First-principles data

compound; space group; case; functional; remark; result
PdTeSe; P-3m1, no. 164; 2 + 2 superlattice; rVV10; -; "DOS within ~0.4 eV of EF 0.487 states/eV per atom; Hill-averaged shear modulus GH 18.74 GPa; VRH Young's modulus 50.71 GPa; elastic stiffness constant C11 108.6 GPa; elastic stiffness constant C12 49.76 GPa; elastic stiffness constant C13 40.94 GPa"
ZnCo4Hf; F-43m, no. 216; -; HSE03; doubtful; mean atomic volume 14 Å³/atom
Pb2Ca2AsP; P4mm, no. 99; -; r2SCAN meta-GGA; -; bulk modulus 43 GPa
AlInCu2S2TeSe; P1, no. 1; 1 + 1 superlattice; AM05; -; electron effective mass m* 0.13 m_e
Pt2CoFe; Pmm2, no. 25; -; DFT (PBEsol); -; "DOS within ~0.4 eV of EF 0.908 states/eV per atom; spin polarization near the Fermi level -35.00 %; maximum spin magnetic moment on a single atom 3.012 μB"
Zn4SSeTe2; I-4; -; TM; doubtful: it includes the strain energy of another functional's geometry; E_f -0.5 eV/atom
PtNiRuV; Pmmm, no. 47; -; r2SCAN meta-GGA; -; DOS within ~0.4 eV of EF 0.918 states/eV per atom
ordered AlSb0.5As0.5; Cmmm, no. 65; 3 + 3 superlattice; HSE06 hybrid DFT; -; mean atomic volume 27 Å³/atom